1. Sr5Mo2P7 (space group P-1): r2SCAN+rVV10 shifted to the HSE06 gap refractive index (589 nm, 29° from c) 3.21, 589 nm refractive index along an indicatrix axis inclined at 21° to b 3.31, refractive index for 589 nm light polarised at an angle of 22° to the a-axis 3.65
2. Mg6FeVO8 (space group Cmmm): r2SCAN+U shifted to the HSE06 gap RI at 589 nm (along a) 1.87, refractive index at 589 nm for light polarized along b 1.86, c-axis refractive index at 589 nm 1.85